Calculated properties

amorphous In-Ga-Zn oxide (In:Ga:Zn = 3:2:1), O atom (bonded to 1 Ga and 2 Zn; 3.32 Å from the defect) at an O vacancy (charge 0; the missing O was bonded to 2 In, 1 Ga and 1 Zn; nearest metals Ga at 1.5 Å, In at 2.1 Å, In at 2.6 Å, Zn at 2.9 Å and Zn at 3.0 Å) by DFT (r2SCAN) (remark: not checked against measurements; a learned potential made the glass; with the core hole its sign may differ) -> initial-state chemical shift of the O 1s binding energy from its mean in the defect-free film -0.55 eV, O 1s BE shift (initial state only, same atom, defective minus pristine) -0.13 eV
a-In-Ga-O (cation ratio In:Ga = 2:1), O atom (bonded to 2 In and 2 Ga; 2.39 Å from the defect) at an O vacancy holding one H (charge -1; as H on metal; the missing O was bonded to 3 In and 1 Ga; nearest metals In at 1.9 Å, Ga at 2.1 Å, In at 2.1 Å, In at 2.6 Å and In at 3.3 Å) by DFT (r2SCAN) (remark: not checked against measurements; a learned potential made the glass; the structure isn't a minimum in HSE06; it may ionize in a larger cell; metals trap two of the electrons, and in HSE06 such forms are almost never as stable as charge +1; without the cell's charged background, about 0.2 eV higher per unit of positive charge; with the core hole its sign may differ) -> initial-state chemical shift of the O 1s binding energy from its mean in the defect-free film -0.12 eV, O 1s BE shift (initial state only, same atom, defective minus pristine) -0.52 eV